DFT results

formula, case, functional, remark, segregation energy with respect to the interstitial solute in bulk Ru (negative if bound) [eV]
O in the Σ7 (0001) twist grain boundary of HCP Ru, "substituting on the most compressed Ru site, one solute atom per 1.33 nm²", DFT-r2SCAN, this method missed its lab check, -0.06